Simulation summary

| Compound | Symmetry | Method | Rigidity modulus [GPa] | Modulus of elasticity in tension [GPa] |
|---|---|---|---|---|
| hexagonal Ti2ScGeN2 | P63/mmc | r²SCAN | 128 | 313 |
| cubic Al12Hg4Mg13 | I-43m | r²SCAN | 26 | 67 |
| tetragonal IrNiSi4 | I41/amd | r²SCAN | 60 | 162 |
| SrLuMgGa2S6F | P312 | r²SCAN+rVV10 | 29 | 74 |
| triclinic Ir8ZnBa7F48 | P1 | r²SCAN | 22 | 55 |
| rhombohedral Pb3Ba3KCl13 | R3 | r²SCAN | 8 | 22 |
| monoclinic Pt8Na | C2/m | r²SCAN | 70 | 191 |
| trigonal Zr7Lu8N6 | P-31m | r²SCAN | 63 | 160 |